Computed values

HSE06 run on orthorhombic ScTeS in Cmcm finished: calculated band gap E_g = 0.00 eV
r2SCAN run on Zr2IrPt3Si4 in P-4m2, 193Ir Mössbauer spectrum finished: isomer shift (IS) at the Ir site relative to Ir metal = -0.18 mm/s
r2SCAN run on monoclinic Sr2Ag in C2/m finished: strontium 4d density of states at the Fermi energy per eV per strontium atom = 0.77, silver 4d density of states at the Fermi energy per eV per silver atom = 0.025
r2SCAN run on tetragonal germanium (Ge) in I4/mmm finished: interband contribution to ε_2 at 3 eV = 20, interband contribution to ε_2 at 5 eV = 14
r2SCAN run on cubic Ta3Co3N in Fd-3m finished: elastic stiffness constant C11 = 412 GPa, elastic stiffness constant C12 = 160 GPa, elastic stiffness constant C44 = 78.8 GPa
r2SCAN run on tetragonal FePd3Pt4 in I4/mmm finished: absorption cross section per particle volume (C_abs/V) for a small sphere immersed in water, 400 to 700 nm = 12 μm²/μm³, absorption cross section per particle volume (C_abs/V) for a small sphere immersed in water, 700 to 1350 nm = 2.5 μm²/μm³
r2SCAN shifted to the HSE06 gap run on monoclinic YWN3 in P21/m finished: calculated absorption onset energy minus bandgap = 0.23 eV, direct optical absorption onset E_onset at 10 μm⁻¹ = 3.33 eV, direct absorption coefficient at 589 nm = 0.00 per μm, limiting efficiency of a 0.5-micrometre-thick solar cell based on the direct absorption spectrum = 10.0 %
r2SCAN run on monoclinic tridymite (silicon dioxide) in Cc finished: ⟨q_Bader⟩(Si) = 3.37 e, ⟨q_Bader⟩(O) = -1.68 e
r2SCAN+rVV10 run on Au3Ge2Bi2 in C2/m finished: unsigned quadrupole coupling constant (QCC) of Bi = 190 MHz, highest Bi NQR frequency = 29.0 MHz
r2SCAN+rVV10 run on monoclinic RbTlHgBr4 in P21/m finished: ⟨q_Bader⟩(Rb) = 0.85 e, ⟨q_Bader⟩(Tl) = 0.72 e, ⟨q_Bader⟩(Hg) = 0.64 e, ⟨q_Bader⟩(Br) = -0.55 e
r2SCAN run on cubic NaRa4Sb3O12 in Im-3m finished: V_zz(Na) = 0.00 ×10²¹ V/m², V_zz(Ra) = 2.50 ×10²¹ V/m², radium electric field gradient (EFG) asymmetry parameter = 0.00, V_zz(Sb) = -33.3 ×10²¹ V/m², antimony electric field gradient (EFG) asymmetry parameter = 0.00, unsigned quadrupole coupling constant (QCC) of Sb = 437 MHz
r2SCAN run on La2Y3Sn2 in C2/m finished: Y–Sn nearest-neighbor distance = 3.12 Å, La–Sn nearest-neighbor distance = 3.36 Å
r2SCAN run on hexagonal Ti4GaPN2 in P-6m2 finished: interband contribution to ε_2 at 0.5 eV = 70, interband contribution to ε_2 at 0.75 eV = 53, interband contribution to ε_2 at 1 eV = 37, interband contribution to ε_2 at 1.25 eV = 28, interband contribution to ε_2 at 1.5 eV = 26, interband contribution to ε_2 at 2 eV = 23
r2SCAN run on orthorhombic magnesium aluminum oxide (MgAl2O4) in Pnma finished: m*_DOS (electrons) = 0.39 m_e, effective density of states for electrons at T = 300 K = 6.2e+18 cm⁻³, energy offset of the second conduction band from the first = 1.62 eV, m_h* = 1.6 m_e, hole DOS effective mass = 2.1 m_e, effective density of states in the valence band at 300 K = 7.7e+19 cm⁻³
r2SCAN run on monoclinic Sr2Rh2Sn in C2/c finished: density of states at the Fermi level = 0.45 per eV per atom
r2SCAN run on cubic Li6MgBr2Cl6 in Fm-3m finished: volume = 19.3 Å3/atom
r2SCAN run on orthorhombic manganese diphosphide (MnP2) in Pnnm finished: G-modulus = 112 GPa, tensile modulus = 254 GPa, Poisson's ratio = 0.13, D_calc = 4.77 g/cm³, hydrostatic bulk modulus = 104 GPa, A^U = 1.4
r2SCAN run on Sc3Pt2Ga4 in C2/m finished: scandium 3d density of states at the Fermi energy per eV per scandium atom = 0.44, platinum 5d density of states at the Fermi energy per eV per platinum atom = 0.13, gallium 4s density of states at the Fermi energy per eV per gallium atom = 0.020, gallium 4p density of states at the Fermi energy per eV per gallium atom = 0.19
r2SCAN+SOC run on monoclinic K2Mg2Se2S in C2/m finished: spin splitting of the valence band = 0.00 meV, coefficient α of the SOC-induced valence-band spin splitting = 0.00 eV Å, spin-splitting energy ΔE (CB) = 0.00 meV, spin-splitting parameter α of the conduction band = 0.00 eV Å
r2SCAN+rVV10 run on triclinic C7H7Cl2CuNO in P-1 finished: calculated direct gap E_g^dir = 1.53 eV
r2SCAN run on tetragonal Y5Cu2Zn in I4/mcm finished: yttrium 4d density of states at the Fermi energy per eV per yttrium atom = 1.41, copper 3d density of states at the Fermi energy per eV per copper atom = 0.098, zinc 3d density of states at the Fermi energy per eV per zinc atom = 0.017
r2SCAN run on Hf3RhIr2 in P4/mmm finished: G-modulus = 52.6 GPa, tensile modulus = 146 GPa, Poisson's ratio = 0.38, D_calc = 16.3 g/cm³, hydrostatic bulk modulus = 210 GPa, A^U = 1.8
r2SCAN run on orthorhombic Ti5Au in Cmmm finished: N(E_F) including spin-orbit coupling = 0.61 per eV per atom
r2SCAN+rVV10 run on K2TeI2Cl4 in I4/m finished: ⟨q_Bader⟩(K) = 0.87 e, ⟨q_Bader⟩(Te) = 1.54 e, ⟨q_Bader⟩(I) = -0.41 e, ⟨q_Bader⟩(Cl) = -0.62 e
r2SCAN run on trigonal Sr2SF2 in P-3m1 finished: hole effective mass m_h* in the (001) plane = 1.7 m_e
r2SCAN+U run on orthorhombic zinc manganite (ZnMn2O4) in Fddd finished: conduction-band effective mass = 1.20 m_e
r2SCAN+U+rVV10 run on rhombohedral CsPbCo2Br8 in R-3 finished: n(Cs 5p) per atom summed over filled states = 6.0, mean energy of the filled cesium 5p states measured from the Fermi level = -6.78 eV, n(Pb 6s) per atom summed over filled states = 1.8, mean energy of the filled lead 6s states measured from the Fermi level = -7.02 eV, n(Pb 6p) per atom summed over filled states = 1.5, n(Co 3d) per atom summed over filled states = 7.3
r2SCAN run on orthorhombic Gd3Mg2Au3Al in Amm2 finished: average volume of gadolinium atoms by Bader partitioning = 19.2 Å³, average volume of magnesium atoms by Bader partitioning = 7.9 Å³, average volume of gold atoms by Bader partitioning = 37.8 Å³, average volume of aluminum atoms by Bader partitioning = 15.6 Å³
r2SCAN run on hexagonal Mg7Sn in P-6m2 finished: absorption cross section per particle volume (C_abs/V) for a small sphere immersed in water, 400 to 700 nm = 6.0 μm²/μm³, absorption cross section per particle volume (C_abs/V) for a small sphere immersed in water, 700 to 1350 nm = 1.6 μm²/μm³
r2SCAN run on hexagonal CaPdAs in P63/mmc finished: energy width ΔE of the hyperbolic window = 0.78 eV, ⟨ε_2^inter⟩ (800–2500 nm) = 8.8
r2SCAN run on monoclinic Ni2Cu2Zn in C2/m (remark: metallic, and in good metals electrons carry most of the heat) finished: Pugh's ratio B/G = 2.81, P-wave velocity V_P = 5.36 km/s, speed of sound (transverse waves) = 2.63 km/s, average acoustic velocity = 2.96 km/s, T_Debye = 393 K, minimum lattice contribution to the thermal conductivity = 1.2 W/(m K)
r2SCAN+U run on triclinic BiMn2SnO6 in P1 finished: Mn–O nearest-neighbor distance = 1.91 Å, Sn–O nearest-neighbor distance = 2.03 Å, Bi–O nearest-neighbor distance = 2.24 Å